Computed values

- aqueous Si-C bond breaking by two HF etchant molecules in the Si(OSiH3)2(OH)-CH3 cluster model of low-k carbon-doped oxide, reactants plus 3 explicit H2O, preformed etchant complex conc. 1 M, associative mechanism: ωB97M-V/SMD//B3LYP-D4 (remark: this method missed its lab check) Gibbs energy of activation at 25 °C taken as the largest increase from the reactants or any preceding minimum 175.2 kJ/mol, decadic logarithm of the Eyring–Polanyi rate per bond in s⁻¹ at 25 °C with the pre-formed etchant complex at 1 mol dm⁻³ -17.9